formula & system & theory & remark & result \\
\hline
an O vacancy with added 2 F near the interface of SiO2 on Si0.75Ge0.25(110) strained to Si & 0.3 Å into the amorphous SiO2 from interface 1 & r2SCAN meta-GGA & one site in one model; not checked against measurements & passivation reaction energy (negative if exothermic) exchanging atoms with F2 molecules (Fermi level at mid-gap of Si0.75Ge0.25) -8.39 eV; passivation reaction energy (negative if exothermic) from 2 HF, releasing H2 (Fermi level at mid-gap of Si0.75Ge0.25) -2.75 eV \\
vacant O site with 2 additional F near the a-HfO$_2$/a-SiO$_2$ interface (model #2) & 0.3 Å into the amorphous HfO2 from interface 1 & r2SCAN meta-GGA & one site in one model; a lower structure may be missing; not checked against measurements & passivation reaction energy (negative if exothermic) exchanging atoms with F2 molecules (Fermi level at mid-gap of amorphous HfO2) -8.92 eV; passivation reaction energy (negative if exothermic) from 2 HF, releasing H2 (Fermi level at mid-gap of amorphous HfO2) -3.28 eV \\